Calculated properties

ωB97X-D3(BJ) predicts that gaseous AlMe2(CH2SiMe3)⁺ (doublet, cation of: dimethyl(trimethylsilylmethyl)aluminium) has a Hirshfeld charge on the Al atom of 0.57 e, a Hirshfeld charge on each methyl ligand of -0.09 e, a Hirshfeld charge on the trimethylsilylmethyl ligand of 0.62 e, a Hirshfeld spin population on the Al atom of 0.10, a Hirshfeld spin population on each methyl ligand of 0.05 and a Hirshfeld spin population on the trimethylsilylmethyl ligand of 0.81.
ωB97X-D3(BJ) predicts that gaseous AlEt2⁺ (singlet, cation of: diethylaluminium) has a Hirshfeld charge on the Al atom of 0.92 e and a Hirshfeld charge on each ethyl ligand of 0.04 e.
ωB97X-D3(BJ) gives gaseous AlOCl⁺ (doublet, cation of: chlorooxoaluminium) a Hirshfeld charge on the Al atom of 1.10 e, a Hirshfeld charge on the O atom of -0.14 e, a Hirshfeld charge on the Cl atom of 0.03 e, a Hirshfeld spin population on the Al atom of 0.07, a Hirshfeld spin population on the O atom of 0.93 and a Hirshfeld spin population on the Cl atom of 0.00.
ωB97X-D3(BJ) gives gaseous AlMe2(acac)⁺ (doublet, cation of: (acetylacetonato)dimethylaluminium) a Hirshfeld charge on the Al atom of 0.62 e, a least positive Hirshfeld charge on one methyl ligand of -0.05 e, a most positive Hirshfeld charge on one methyl ligand of 0.25 e, a Hirshfeld charge on the acetylacetonato ligand of 0.17 e, a Hirshfeld spin population on the Al atom of 0.11 and a lowest Hirshfeld spin population on one methyl ligand of 0.12.
ωB97X-D3(BJ) predicts that gaseous AlMe3(C2H4)⁻ (doublet, anion of: (ethylene)trimethylaluminium) has a Hirshfeld charge on the Al atom of 0.41 e, a Hirshfeld charge on each methyl ligand of -0.34 e, a Hirshfeld charge on the ethylene ligand of -0.40 e, a Hirshfeld spin population on the Al atom of 0.07, a Hirshfeld spin population on each methyl ligand of 0.02 and a Hirshfeld spin population on the ethylene ligand of 0.90.
ωB97X-D3(BJ) gives gaseous AlMeCl⁺ (singlet, cation of: chloro(methyl)aluminium) a Hirshfeld charge on the Al atom of 0.95 e, a Hirshfeld charge on the methyl ligand of 0.07 e and a Hirshfeld charge on the Cl atom of -0.02 e.
ωB97X-D3(BJ) predicts that gaseous AlH(iPr)⁺ (singlet, cation of: hydrido(isopropyl)aluminium) has a Hirshfeld charge on the Al atom of 0.96 e, a Hirshfeld charge on the lone H on the central Al of -0.06 e and a Hirshfeld charge on the isopropyl ligand of 0.10 e.
ωB97X-D3(BJ) gives gaseous AlH(PH3) (name: hydrido(phosphine)aluminium) a Hirshfeld charge on the Al atom of 0.04 e, a Hirshfeld charge on the lone H on the central Al of -0.20 e and a Hirshfeld charge on the phosphine ligand of 0.17 e.
ωB97X-D3(BJ) predicts that gaseous AlMe2(SiCl3)⁻ (doublet, anion of: dimethyl(trichlorosilyl)aluminium) has a Hirshfeld charge on the Al atom of 0.11 e, a Hirshfeld charge on each methyl ligand of -0.30 e, a Hirshfeld charge on the trichlorosilyl ligand of -0.51 e, a Hirshfeld spin population on the Al atom of 0.69, a Hirshfeld spin population on each methyl ligand of 0.07 and a Hirshfeld spin population on the trichlorosilyl ligand of 0.16.
ωB97X-D3(BJ) gives gaseous AlHBr2⁺ (doublet, cation of: dibromohydridoaluminium) a Hirshfeld charge on the Al atom of 0.69 e, a Hirshfeld charge on the H atom of -0.06 e, a Hirshfeld charge on each Br atom of 0.18 e, a Hirshfeld spin population on the Al atom of 0.01, a Hirshfeld spin population on the H atom of 0.00 and a Hirshfeld spin population on each Br atom of 0.50.
ωB97X-D3(BJ) predicts that gaseous AlCl2(OiPr)⁻ (doublet, anion of: dichloro(isopropoxo)aluminium) has a Hirshfeld charge on the Al atom of 0.16 e, a Hirshfeld charge on each Cl atom of -0.37 e, a Hirshfeld charge on the isopropoxo ligand of -0.42 e, a Hirshfeld spin population on the Al atom of 0.79, a Hirshfeld spin population on each Cl atom of 0.08 and a Hirshfeld spin population on the isopropoxo ligand of 0.06.
ωB97X-D3(BJ) predicts that gaseous Al(OiPr) (name: isopropoxoaluminium) has a Hirshfeld charge on the Al atom of 0.24 e and a Hirshfeld charge on the isopropoxo ligand of -0.24 e.
ωB97X-D3(BJ) predicts that gaseous AlMe3(py)⁻ (doublet, anion of: trimethyl(pyridine)aluminium) has a Hirshfeld charge on the Al atom of 0.45 e, a Hirshfeld charge on each methyl ligand of -0.32 e, a Hirshfeld charge on the pyridine ligand of -0.50 e, a Hirshfeld spin population on the Al atom of 0.02, a Hirshfeld spin population on each methyl ligand of 0 and a Hirshfeld spin population on the pyridine ligand of 0.97.
ωB97X-D3(BJ) gives gaseous AlMe2(CF3) (name: dimethyl(trifluoromethyl)aluminium) a Hirshfeld charge on the Al atom of 0.60 e, a Hirshfeld charge on each methyl ligand of -0.16 e and a Hirshfeld charge on the trifluoromethyl ligand of -0.28 e.
ωB97X-D3(BJ) gives gaseous AlCl2(OH)⁻ (doublet, anion of: dichloro(hydroxo)aluminium) a Hirshfeld charge on the Al atom of 0.12 e, a least positive Hirshfeld charge on one Cl atom of -0.39 e, a most positive Hirshfeld charge on one Cl atom of -0.38 e, a Hirshfeld charge on the hydroxo ligand of -0.36 e, a Hirshfeld spin population on the Al atom of 0.78 and a lowest Hirshfeld spin population on one Cl atom of 0.07.
ωB97X-D3(BJ) gives gaseous AlCl2(NCO)⁻ (doublet, anion of: dichloro(isocyanato)aluminium) a Hirshfeld charge on the Al atom of 0.19 e, a Hirshfeld charge on each Cl atom of -0.35 e, a Hirshfeld charge on the isocyanato ligand of -0.48 e, a Hirshfeld spin population on the Al atom of 0.77, a Hirshfeld spin population on each Cl atom of 0.08 and a Hirshfeld spin population on the isocyanato ligand of 0.08.